crystal & case & theory & remark & result \\
\hline
polar o-phase (Pca21) Hf₀.₅Zr₀.₅O₂ (011) film with 8 layers of metal ions and vacuum on both sides & polar axis c, Hf and Zr in alternate planes, with 1 × (3 O replaced by 2 N) on each face per 37 Å² cell & one-shot HSE06 on r2SCAN+rVV10 orbitals and geometries & not checked against measurements & energy of the parent bulk crystal relative to the bulk monoclinic (P21/c) phase 66.1 meV per cation \\
free-standing (112) slab of tetragonal (P42/nmc) HfO₂ with 5 cation layers & indices based on a 3.6 × 3.6 × 5.2 Å unit cell, bare surfaces, symmetry preserved & r2SCAN on r2SCAN+rVV10 geometries & not checked against measurements & energy of the parent bulk crystal relative to the bulk monoclinic (P21/c) phase 147.5 meV per cation \\
polar o-phase (Pca21) ZrO₂ (101) film with 4 layers of metal ions and vacuum on both sides & c as the polar axis, unpassivated & LDA on r2SCAN+rVV10 geometries & not checked against measurements & energy of the parent bulk crystal relative to the bulk monoclinic (P21/c) phase 40.1 meV per cation; electron potential energy in vacuum outside the positive polar surface minus that outside the negative one -0.91 eV \\